Calculated properties

amorphous SiO$_{2}$ with one OH group per six Si atoms (Si$_{36}$O$_{75}$H$_{6}$ model), reaction Si-OH + NH3 → Si-NH2 + H2O of one molecule with one Si-OH bond, at one 1.61 Å bond picked as typical, with the attacked Si bonded to 4 O, and the leaving O to 1 H and 1 Si at an angle of 125° to the bond, at the transition state by r2SCAN+rVV10 (remark: the glass is a bond-switching model) → net charge on the attacked Si by Bader partitioning 3.24 e, Bader charge q(O) of the leaving atom -1.32 e, q$_{Bader}$(N of the molecule) -1.53 e, Bader charge q(H) of the transferred atom 0.57 e
OSG network (SiCOH) of composition Si$_{30}$C$_{10}$O$_{55}$H$_{30}$ with a third as many CH3 groups as silicon atoms, reaction Si-CH3 + HCl → Si-Cl + CH4 of one molecule with one Si-CH3 bond, TS at a single typical site (before reaction: bond length 1.83 Å, Si under attack with 3 O and 1 C neighbors, departing C with 3 H and 1 Si at 109°, 111° and 112° to the bond) by r2SCAN+rVV10 (remark: the glass is a bond-switching model) → net charge on the attacked Si by Bader partitioning 3.17 e, Bader charge q(C) of the leaving atom -0.46 e, q$_{Bader}$(Cl of the molecule) -0.69 e, Bader charge q(H) of the transferred atom 0.10 e